compound & space group & system & functional & remark & result \\
\hline
Li2CuO2 & C2/m & (100) surface, ending in Li over O & DFT-r2SCAN & - & calculated E$_g$(surface) 1.06 eV \\
BaRuGe & P4/nmm & - & r2SCAN+rVV10 & - & energy per unit area required to peel a layer from the bulk 28.6 meV/Å²; energy per atom required to isolate a layer from the bulk 93 meV per atom; ionisation energy of the monolayer 2.40 eV; monolayer electron affinity 2.35 eV \\
Sr3Te2Se & P-3m1 & (10-11) surface, ending in half a plane of Sr over Te, Sr and Se, from the bulk band edges & r2SCAN+rVV10 & - & E$_{vac}$ − E$_{CBM}$ 2.20 eV \\
SrSi$_6$N$_8$(110) surface & Imm2 & terminated by a half-occupied layer of Sr, with N beneath, from the bulk band edges & DFT-r2SCAN & - & E$_{vac}$ − E$_{CBM}$ 0.93 eV \\
V$_2$O$_3$(SeO$_4$)$_2$ & C2/c & Co on the vanadium site (Co$_{\mathrm{V}}$) & r2SCAN with HSE06 band edges & - & number of unpaired electrons per defect of charge +4 4; number of unpaired electrons per defect of charge +3 5; number of unpaired electrons per defect of charge +2 0.00; number of unpaired electrons per defect of charge +1 1; number of unpaired electrons per defect of charge 0 2; number of unpaired electrons per defect of charge -1 3 \\
hexagonal BaTiO3 & P63/mmc & self-trapped electron & DFT-r2SCAN & The perfect crystal gains by a distortion that a defect or a carrier set off in another calculation, so it is probably unstable at 0 K, and these numbers are for the undistorted form & polaron binding energy 0.09 eV; level depth from the CBM (E$_{CBM}$ − E) 0.51 eV; structural distortion energy ΔE$_{dist}$ 0.42 eV \\
Sr$_2$N & P$\bar{3}$m1 & - & r2SCAN+rVV10 & - & formation enthalpy -0.72 eV per atom \\
AlN & - & complex of a H interstitial and a H interstitial (H$_{\mathrm{i}}$–H$_{\mathrm{i}}$) & DFT-HSE06 & - & charge-state transition level (0/+2) referenced to the VBM 2.30 eV; charge-state transition level (0/+2) under the CBM 3.30 eV; charge-state transition level (−2/0) referenced to the VBM 4.21 eV; charge-state transition level (−2/0) under the CBM 1.38 eV \\
CaBi$_2$O$_4$ & C2/m & Sn on the Bi site (Sn$_{\mathrm{Bi}}$) & DD-RSH-CAM & - & charge-state transition level (−1/+1) referenced to the VBM 2.70 eV; charge-state transition level (−1/+1) under the CBM 1.09 eV \\
GaN & - & complex of a Be interstitial and Ca on the Ga site (Be$_{\mathrm{i}}$–Ca$_{\mathrm{Ga}}$) & DFT-HSE06 & - & binding energy for (Ca$_{\mathrm{Ga}}$–Be$_{\mathrm{i}}$)$^{+1}$ formed from Ca$_{\mathrm{Ga}}^{-1}$ + Be$_{\mathrm{i}}^{+2}$ (positive means attraction) 1.58 eV \\
Pt$_5$SnP(001) surface & P4/mmm & terminated by a half-occupied layer of P, with 2 Pt beneath & DFT-r2SCAN & - & out-of-plane displacement of outer phosphorus atoms (positive away from the slab centre) -0.31 angstrom \\
MgSiS$_3$ & P2$_1$/m & - & DFT-HSE06 & - & calculated monolayer bandgap E$_g$ 3.05 eV \\
RbAu(211) surface & Pm$\bar{3}$m & RbAu-terminated, with RbAu beneath, from the bulk band edges & DFT-HSE06 & - & ionization potential (IP) 2.95 eV \\
MgZn3O4 & Cm & F on O's site, site 2a at 0.56 0 0.22, in the growth that favours it most & r2SCAN with HSE06 band edges & - & energy of formation for net charge +1 with the electron chemical potential at the VBM -1.76 eV; energy of formation for net charge 0 with the electron chemical potential at the VBM 1.26 eV \\
AgHg$_2$InSe$_4$(110) surface & I$\bar{4}$2m & terminated by a half-occupied layer of Hg$_2$Se$_2$, with AgInSe$_2$ beneath & r2SCAN+rVV10 & - & surface formation energy 0.41 J/m2 \\
SnV2O7 & Pa-3 & - & DFT-r2SCAN & - & calculated direct band gap with SOC 3.16 eV \\